Formula; Space group; System; Functional; Remark; Result
Pt2AgS4; P2/m; Br substituting for S (next to 2 Ag and 2 Pt), 1 in 16; HSE; -; "calculated width of the largest electronic gap close to E_F 0.593 eV; calculated HOMO-LUMO gap 0.000 eV"
SrZn₃; C2/m; Al on the Zn site (Al_Zn) (site 3 of 3), 1 in 27; GAM; doubtful: it includes the strain energy of another functional's geometry; substitution energy 0.16 eV
Co2AgAl3; P4/mmm; (110) surface, 4.0 Å film; PBEsol+SOC; -; electron work function 4.67 eV
AgCu₂Al₂In₂; Amm2; -; PET-OMat-S (machine-learned potential); doubtful: the cell and its end members may not have kept one structure; energy of mixing ΔE_mix (reference states: AgCu₂Al₄ and AgCu₂In₄, both in space group I4mm) 70.62 meV atom⁻¹
Al₃B₂As₅; Imm2; (100) surface plane, 3.7 Å film; HSE; -; "mean nearest-neighbour distance 2.129 Å; film thickness (nucleus to nucleus) 2.687 Å; minimum interatomic distance 1.992 Å"
ordered In₀.₂₅Al₀.₇₅P₀.₅Sb₀.₅; P3m1; (11-20) surface plane, 10.4 Å film; SCAN+rVV10; -; E_vac − E_CBM 3.93 eV
LiGaSeS; I2₁2₁2₁; -; AM05; doubtful: it includes the strain energy of another functional's geometry; formation energy per atom -0.93 eV atom⁻¹
Al₇P₃As₄; R3m; neutral Al on the As site (Al_As) (site 2 of 4), 56-atom cell; DFT-LDA; doubtful; "net spin magnetization integrated over the cell 0.221 μB; max. atomic spin moment m_s 0.093 μB"
CoPt2Pd; P4/mmm; -; EAM (force field); -; atomic volume 13.8 Å³ per atom
WMo7; R-3m; neutral Mo vacancy (site 1 of 3), 32-atom cell, Mo-rich; r2SCAN+SOC; doubtful: it includes the strain energy of another functional's geometry; ΔE_f 3.17 eV
InGaNAs; Cm; (010) surface plane, 7.4 Å film; r²SCAN; -; E_vac − E_CBM 4.42 eV
Ti2AlC; R3m; (11-20) surface, 7.6 Å film; HISS; -; electron work function 2.97 eV
Sr₄BiBr₅; C2/m; (010) surface plane, 9.2 Å film; HSE; -; E_vac − E_CBM 2.58 eV
LaAu₂Ag₂; I4/mmm; (101) surface plane, 11.5 Å film; optB88-vdW; -; surface energy per unit area 1.24 J/m²
ordered Zn₁.₅Hg₀.₅GeTe₄; C2; -; GGA-PBEsol; -; atomic volume 29.6 Å³ per atom
BaSr5Ti4O14; Cmmm; -; SevenNet-0 (machine-learned potential); -; "G_VRH 64.11 GPa; polycrystalline Young's modulus (Hill) 165.6 GPa; highest phonon frequency at q = 0 for the cell used in the calculation 749.6 1/cm; energy of mixing ΔE_mix (reference states: Sr₃Ti₂O₇ and Ba₃Ti₂O₇, both in space group I4/mmm) 3.098 meV atom⁻¹; ν_H 0.291; longitudinal sound speed in the polycrystalline material 6.544 km s⁻¹"